Within r²SCAN molecular dynamics, one impact of a neutral 50 eV Ar atom on bare Si(100) p(2x2) slab with tilted dimers (launched straight down at a 0 K slab, toward a spot 0.1 Å from the highest Si atom, on a line 0.10 Å from a top Si and 1.82 Å from another Si 1.4 Å below the top, depths counted down from the highest host atom, negative values lying above it) (remark: one trajectory, not a mean) is found to have a projectile dNN (t = 0.8 fs) of 3.78 angstrom, a projectile dNN (t = 5 fs) of 3.13 angstrom, a projectile dNN (t = 9.2 fs) of 2.49 angstrom, a projectile dNN (t = 13.5 fs) of 1.86 angstrom, a projectile dNN (t = 18.1 fs) of 1.37 angstrom and a projectile dNN (t = 19.2 fs) of 1.35 angstrom.
Within r²SCAN molecular dynamics, one impact of a neutral 5 eV Ar atom on (0001) graphite surface (approach at 60° from perpendicular, extrapolated incoming path passing two first-layer C atoms at 1.42 and 1.17 Å, target temperature 0 K, depth increasing inward from the highest host atom) (remark: one trajectory, not a mean) is found to have a projectile dNN (t = 1.3 fs) of 3.50 angstrom, a projectile dNN (t = 15.6 fs) of 3.13 angstrom, a projectile dNN (t = 28.6 fs) of 2.79 angstrom, a projectile dNN (t = 41.6 fs) of 2.64 angstrom, a projectile dNN (t = 57.2 fs) of 2.70 angstrom and a projectile dNN (t = 65 fs) of 2.60 angstrom.
One impact of a neutral 25 eV Ar atom on fluorinated monoclinic HfO2(-111), with 18.3 F per nm² (incident along the normal, aimed at a point 0.1 Å from the highest Hf atom, on a line that passes 0.54 Å from F 1.8 Å above the top and 0.10 Å from Hf at the top, slab at 0 K, depths below the host's highest atom, negative above it) was studied in r²SCAN molecular dynamics (remark: one trajectory, not a mean), where its projectile dNN (t = 43.4 fs) equals 2.22 angstrom, its projectile dNN (t = 61.1 fs) equals 2.22 angstrom, its projectile dNN (t = 99.3 fs) equals 2.24 angstrom, its projectile dNN (t = 117.3 fs) equals 2.69 angstrom, its projectile dNN (t = 132.3 fs) equals 2.80 angstrom and its projectile dNN (t = 162.3 fs) equals 3.40 angstrom.
One impact of a neutral 15 eV He atom on bare W(100) (incident along the normal, on a line that passes 1.86 Å from W at the top and 1.99 Å from W at the top, slab at 0 K, depths below the host's highest atom, negative above it) was studied in r²SCAN molecular dynamics (remark: one trajectory, not a mean), where its projectile dNN (t = 0.5 fs) equals 3.50 angstrom, its projectile dNN (t = 2.9 fs) equals 2.97 angstrom, its projectile dNN (t = 5.4 fs) equals 2.50 angstrom, its projectile dNN (t = 7.8 fs) equals 2.12 angstrom, its projectile dNN (t = 10.4 fs) equals 1.89 angstrom and its projectile dNN (t = 13.3 fs) equals 1.53 angstrom.
One impact of a neutral 14.3 eV Xe atom on pristine Pt(111) (approach at 45° from perpendicular, extrapolated incoming path passing two first-layer Pt atoms at 1.84 and 1.91 Å, target temperature 0 K, depth increasing inward from the highest host atom) was studied in r²SCAN molecular dynamics (remark: one trajectory, not a mean), where its projectile dNN (t = 251.2 fs) equals 4.56 angstrom.
Within r²SCAN molecular dynamics, one impact of a neutral 5 eV Cl atom on single MoS₂ sheet (target at 0 K, bombarded at normal incidence, line of incidence 1.44 and 1.89 Å from two S atoms in the top surface plane, depth zero at the highest host atom, negative on the vacuum side) (remark: one trajectory, not a mean) is found to have a projectile dNN (t = 89.7 fs) of 2.56 angstrom, a projectile dNN (t = 108.2 fs) of 2.75 angstrom, a projectile dNN (t = 127.2 fs) of 3.14 angstrom and a projectile dNN (t = 147.3 fs) of 3.78 angstrom.
One impact of a neutral 25 eV Ar atom on NH₂/NH-terminated amorphous Si₃N₄ after structural rearrangement (perpendicular impact on a slab at 0 K, lateral offsets of 1.12 Å from N lying 4.2 Å below the uppermost host atom and 0.41 Å from Si lying 5.2 Å below it, depth negative above that atom) was studied in r²SCAN molecular dynamics (remark: one trajectory, not a mean; a learned potential made the glass), where its projectile dNN (t = 37.5 fs) equals 1.89 angstrom, its projectile dNN (t = 41.9 fs) equals 1.86 angstrom, its projectile dNN (t = 71.9 fs) equals 2.23 angstrom, its projectile dNN (t = 127.4 fs) equals 1.99 angstrom, its projectile dNN (t = 184.4 fs) equals 2.17 angstrom and its projectile dNN (t = 233.9 fs) equals 3.13 angstrom.
One impact of a neutral 50 eV Ar atom on rearranged form of amorphous SiO2 with F (incident along the normal, aimed at a point 0.1 Å from the middle of the widest gap between the top atoms, on a line that passes 1.84 Å from F 0.5 Å below the top and 1.56 Å from O 1.2 Å below the top, slab at 0 K, depths below the host's highest atom, negative above it) was studied in r²SCAN molecular dynamics (remark: one trajectory, not a mean; a learned potential made the glass), where its projectile dNN (t = 27.2 fs) equals 2.32 angstrom, its projectile dNN (t = 31.9 fs) equals 1.96 angstrom, its projectile dNN (t = 41.7 fs) equals 1.58 angstrom, its projectile dNN (t = 43.1 fs) equals 1.62 angstrom, its projectile dNN (t = 72.7 fs) equals 2.27 angstrom and its projectile dNN (t = 138.9 fs) equals 2.22 angstrom.
One impact of a neutral 5 eV H atom on bare Ru(0001) (incident along the normal, aimed at a point 0.1 Å from the highest Ru atom, on a line that passes 0.10 Å from Ru at the top and 1.48 Å from Ru 2.0 Å below the top, slab at 0 K, depths below the host's highest atom, negative above it) was studied in r²SCAN molecular dynamics (remark: one trajectory, not a mean; leaves out the loss to the electrons, which may be larger), where its projectile dNN (t = 10.3 fs) equals 2.43 angstrom.
Within r²SCAN molecular dynamics, one impact of a neutral 25 eV Ar atom on clean Si₀.₅Ge₀.₅(100) p(2x2) slab with tilted dimers (incident along the normal, aimed at a point 0.1 Å from the middle of the widest gap between the top atoms, on a line that passes 0.51 Å from Ge 2.9 Å below the top and 1.52 Å from Ge 4.3 Å below the top, slab at 0 K, depths below the host's highest atom, negative above it) (remark: one trajectory, not a mean) is found to have a projectile dNN (t = 39.6 fs) of 1.64 angstrom, a projectile dNN (t = 43.7 fs) of 1.75 angstrom, a projectile dNN (t = 66.9 fs) of 2.33 angstrom, a projectile dNN (t = 107.3 fs) of 2.89 angstrom, a projectile dNN (t = 142.5 fs) of 3.56 angstrom and a projectile dNN (t = 165.4 fs) of 4.18 angstrom.